Calculated properties

LaH2 on 4H-SiC(0001) was studied in r2SCAN with HSE06 band edges (remark: this method failed its lab check), where its electron barrier equals 0.83 eV and its hole barrier equals 2.31 eV.
calcium bismuth manganese oxide (CaBi2MnO6) (space group R3, rhombohedral) was studied in r2SCAN + spin-orbit coupling, where its orbital moments (spins along [−0.50 1 0.08], Mn) equals -0.022 μB and its orbital moments (spins along [1 0.94 −0.34], Mn) equals -0.021 μB.